According to r²SCAN+rVV10, a W atom (bonded to 5 Cl, and to O of the surface) of intact adsorbed WCl5 on Ru(0001), with a quarter layer of O in hcp hollows (2×2) (coverage 0.99 per nm²) has a min. W-Cl bond distance of 2.30 angstrom, a longest W–Cl bond of 2.55 angstrom, an interatomic distance of the W-O bond (adsorbate to substrate) of 2.01 angstrom and a vertical distance above the highest heavy atom of the adsorbate-free surface of 1.5 angstrom.